Computed values

compound, symmetry, system, functional, mean transverse strain ε_trans [%]
SnIn4O8, C2/m, -2.4% uniaxial deformation along [001], r2SCAN, 1.283
AlAgZr, P-6m2, -0.75% uniaxial deformation along [0001], r2SCAN, 0.234